| Formula | Symmetry | System | Method | Remark | ΔE<sub>B</sub>(In 3d) relative to the perfect crystal (initial state, mean of 2 atoms 2.8 Å from the defect centre) [eV] | Initial-state In 3d core-level binding energy shift relative to the pristine crystal for an atom 3.1 Å from the defect center [eV] | ΔE<sub>B</sub>(In 3d) relative to the perfect crystal (initial state, mean of 2 atoms 4.1 Å from the defect centre) [eV] |
|---|---|---|---|---|---|---|---|
| bixbyite In2O3 | Ia-3 | F on O's site next to Mg on In's site, charge 0, on the In site with 6 O at 2.18 Å | r2SCAN | such values missed their lab check, which had only other elements | 0.22 | 0.32 | -0.16 |